Calculated properties

formula; space group; system; functional; mean atomic volume [Å3/atom]
trigonal intermetallic AgPd; P3m1; -1.2% biaxial strain in the (11-20) plane; AM05; 15.4